Simulation summary

Be3ZnCd2Se3Te3 (P31m) was studied in GGA-PBEsol, where its volume equals 24.0 Å3/atom. Within HSE06+D3(BJ), Pb substituting for S in beta-GaS (P63/mmc) (1 in 16) is found to have a calculated largest gap near E_F of 0.324 eV and a calculated gap between the highest occupied and lowest unoccupied levels of 0.000 eV. In the lab, undoped GaS (P63/mmc) shows a band gap of 2.53 eV. Within r²SCAN, a Pd_Au center in Y-Au-Zn compound Y2AuZn (P4/mmm) (1 in every 8 substituted) is found to have a density of states N(E) averaged over approximately E_F ± 0.4 eV of 0.598 states/eV per atom. iron nickel germanide (Fe5Ni6Ge) (Immm) was studied in GGA-PBEsol, where its volume equals 10.9 Å3/atom.